optB86b-vdW on r2SCAN geometries gives a Co-on-Pt substitution in PtAl2 (space group Fm-3m) (chemical potentials bounded by the elemental phases or spontaneous vacancy formation, competing compounds not considered) (remark: not checked against measurements) a dissolution energy of Co from bulk Co (Pt-rich) of 1.81 eV and a dissolution energy of Co from bulk Co (Al-rich) of -0.85 eV.
optB86b-vdW on r2SCAN geometries gives Sn migration by the vacancy mechanism in Ru2Al3 (space group I4/mmm) (on Al's site, paired with a vacancy of Al) (remark: not checked against measurements) a binding energy of the solute–vacancy pair (positive values mean binding) of 0.45 eV.
ωB97M-V/SMD//B3LYP-D4 gives Sc-O bond breaking by HCl(aq) in Sc2O3 modeled as a Sc(OH)2(H2O)-OSc(OH)2(H2O) cluster (microsolvated by 3 additional H2O, c(preassociated etchant) = 1 mol/L, entering ligand first adds to the metal center) (remark: this method missed its lab check; the metal has fewer neighbors than in many solids, so may react far more easily than its film; the metal may hold too few waters; ωB97M-V's barriers on metals are below measured ones; forms with a further bridge, which can be much lower, were left out) a Gibbs free energy barrier at 25 °C (largest rise from the reactants or any preceding minimum) of 48.4 kJ mol⁻¹ and a common logarithm of the transition-state theory (TST) rate per bond per second with 1 molar pre-associated etchant at 25 °C of 4.3.
r2SCAN-D4//ωB97X-D3(BJ) gives the gas-phase proton-transfer reaction SiBr3OH + H2O → SiBr2(OH)2 + HBr a ΔH of reaction at 298 K of -31.0 kJ mol⁻¹.
HSE06 on r2SCAN geometries gives a Ga atom (bonded to 5 O; 3.66 Å from the defect) at an O vacancy holding one H (charge +1; as H on metal; the missing O was bonded to 3 In and 1 Zn; nearest metals In at 2.0 Å, In at 2.1 Å, Zn at 2.5 Å, In at 2.6 Å and Zn at 3.2 Å) in amorphous indium gallium zinc oxide with an atomic ratio of In:Ga:Zn = 2:1:3 (remark: such values missed their lab check; a learned potential made the glass) a ⁷¹Ga quadrupolar coupling constant C_Q of -11.1 MHz.
PBEsol gives a single Mn adatom on Mo(110) under 3% of biaxial tension (remark: not checked against measurements) an E_d (hopping, easiest direction) of 0.307 eV.
ωB97M-V/SMD//B3LYP-D4 gives HCl-mediated Ge–O bond cleavage in Ge(GeH3)2(OH)–OGeH3 in water, a cluster model of germanium's native oxide (associative route in 1 M pre-associated etchant with 3 extra explicit solvent waters) (remark: this method missed its lab check) a ΔG of the reactant complex vs. separated reactants (25 °C) of 7.5 kJ mol⁻¹, a relative Gibbs energy of TS1 (Ge-Cl bond forming and H transfer, 25 °C, separated reactants taken as zero) of 18.0 kJ mol⁻¹, a Gibbs free energy of the intermediate (adduct) relative to the separated reactants at 25 °C of 4.6 kJ mol⁻¹ and a ΔG(separated reactants → product complex) at 25 °C of -7.1 kJ mol⁻¹.
DD-PBE0 on HSE06 geometries gives Si on N's site next to Si on N's site in beta-Si3N4 (space group P63/m) (charge -1, spin 1/2, on the N site with 3 Si at a mean 1.73 Å and the N site with 3 Si at a mean 1.73 Å, about C1 symmetry, nucleus: Si with 4 Si at 2.17 to 2.25 Å, part of the defect, 3.31 Å from the atom with the most spin) (remark: this charge is never the stable one) a Voronoi spin population of the atom of 0.006 electrons.